## SrCa2N2 [Ibca, no. 73], (1 0 1) facet
r2SCAN+U results
specific surface energy: 0.87 J/m^2

## KSc(CO3)2 [I-42d, no. 122], (1 0 1) facet
r2SCAN meta-GGA results
remark: may be polar
specific surface energy: 1.04 J/m^2

## VPtB3 [Cmcm], (010) surface
DFT (PBEsol) results
specific surface energy: 1.45 J/m^2

## CaY3ZnInSe8 [Pmc21], (010) surface
r2SCAN+rVV10 results
specific surface energy: 0.74 J/m^2

## BeTiN2 [P6_3mc, no. 186], (10-10) facet
r2SCAN meta-GGA results
specific surface energy: 1.27 J/m^2

## Mo3Ir [Pm-3n], (221) surface
DFT (PBEsol) results
specific surface energy: 3.24 J/m^2

## CaThSi2 [C2/c], (11-1) surface
r2SCAN meta-GGA results
specific surface energy: 0.96 J/m^2

## SnGe3(SeO3)8 [R-3, no. 148], (0001) facet
r2SCAN+rVV10 results
specific surface energy: 0.92 J/m^2

## Zr3Pt4As4 [P-43m, no. 215], (1 1 0) facet
r2SCAN meta-GGA results
specific surface energy: 1.47 J/m^2

## Sc4ZrN4 [R-3m, no. 166], (10-17) facet
r2SCAN meta-GGA results
specific surface energy: 1.54 J/m^2

## Sc4ZrNb3Al6 [P6mm], (20-21) surface
r2SCAN meta-GGA results
specific surface energy: 1.88 J/m^2

## MoZn4In8Sn3P15O [Pm, no. 6], (0 0 1) facet
r2SCAN meta-GGA results
specific surface energy: 1.06 J/m^2

## SrCu9Al4 [R3c, no. 161], (10-14) facet
r2SCAN meta-GGA results
specific surface energy: 1.48 J/m^2

## AuCrS2 [R-3m, no. 166], (01-12) facet
r2SCAN+rVV10 results
specific surface energy: 0.75 J/m^2

## CuScW2O8 [C2/c, no. 15], (1 3 0) facet
r2SCAN meta-GGA results
specific surface energy: 0.75 J/m^2

## InSeCl [P2_1/c, no. 14], (2 0 -1) facet
r2SCAN+rVV10 results
specific surface energy: 0.21 J/m^2

## La8Ta7PO32 [P1], (001) surface
r2SCAN meta-GGA results
specific surface energy: 0.97 J/m^2

## Mo3Ge2Si4 [I4/mmm], (001) surface
r2SCAN meta-GGA results
specific surface energy: 1.41 J/m^2

## La3Mg3Ni2Ag [P-62m, no. 189], (21-31) facet, NSP calculation
DFT (PBEsol) results
specific surface energy: 1.00 J/m^2

## Li3Ti3Mo4Si4N16 [P2/m], (001) surface
r2SCAN meta-GGA results
specific surface energy: 0.06 J/m^2

## Zr2VSi2 [P4/mbm, no. 127], (3 0 1) facet
r2SCAN meta-GGA results
specific surface energy: 2.12 J/m^2

## Al3VO6 [R3, no. 146], (01-12) facet
r2SCAN+U results
specific surface energy: 1.68 J/m^2

## Zr2Ti19Al39 [Pmm2], (010) surface
r2SCAN meta-GGA results
specific surface energy: 1.91 J/m^2

## CdSnTe2 [R3m, no. 160], (11-23) facet
r2SCAN+rVV10 results
specific surface energy: 0.39 J/m^2